Computed values

| formula | theory | distance to the nearest Au atom (at its lowest site) [Å] | height above the clean surface's outermost atom (at its lowest site) [Å] | Bader charge (at its lowest site) [e] | magnitude of its Hirshfeld spin moment (at its lowest site) [μB] |
|---|---|---|---|---|---|
| single boron atom on the (100) face of gold | r²SCAN+rVV10 | 2.13 | 0.24 | 0.45 | 0.00 |